First-principles data

Ag1 Al1 F6 K1 in C2 by SevenNet-l3i5 (machine-learned potential) (remark: doubtful) => bulk elastic modulus 31 GPa
MoNAs in C2/m by DFT-PBEsol => bulk elastic modulus 126 GPa
Na1 Pt2 Se3 in R-3m by DFT-HSE06 => bulk elastic modulus 34 GPa
ordered AuIn0.75Ga0.25O2 in P-3m1 by PET-MAD-S 1.6 (machine-learned potential) => bulk elastic modulus 145 GPa